Calculations on the band of the symmetric C-H stretch of CH2 bonded to C and Si (mixed with the C-H stretch of CH2 bonded to two C; one mode per cell) at the reacting site after the step Si-H* + Si(nPr)(OMe)3 → Si-Si(nPr)(OMe)2* + MeOH on H/Si(100)-(2×1) at 1 ML coverage (one H on each dimerized Si) (slab model with a cell area of 1.2 nm²) with r²SCAN+rVV10 (remark: not checked against measurements; this method's intensities are noisy on Si and Ge, and weak ones by twofold or more; the product may have lower forms) yield an IR intensity per cell with the field normal to the surface of 18 km/mol. Calculations on the band of the bend of OH bonded to Si (mixed with the Si-O stretch of OH bonded to Si; the lower in wavenumber of 2 such; one mode per cell) at the reacting site before the step O-H* + Mo(NtBu)2(NMe2)2 → O-Mo(NtBu)2(NMe2)* + HNMe2 on α-cristobalite SiO2(101) with 4.9 single silanols per nm² (1.6 nm² cell) with r²SCAN+rVV10 (remark: not checked against measurements) yield an IR intensity per cell with the field normal to the surface of 0.0 km/mol.